Ba2MgRuO6 [Fm-3m], Mo substituting for Ru, 1 in 4 by PBEsol+DMFT (remark: not the ground state) -> largest lasting magnetic moment of any d shell in the paramagnetic regime 1.383 μB, largest unscreened (instantaneous) d-shell local moment 2.068 μB
Ga8PGeAs5Sb [P1], close pair by PET-OMAD-S (machine-learned potential) -> energy change ΔE on forming the pair from isolated defects 0.150 eV
O₈Pb₂Ti₃ [P1̄, No. 2], Ga atom occupying a Pb lattice site, 1 in 4 by M06-SX (remark: doubtful) -> computed largest spacing between adjacent energy levels near the Fermi level 1.952 eV
Ca₆P₅Sb [P31m, No. 157] by HSE06 -> median of the optical transition energies 4.516 eV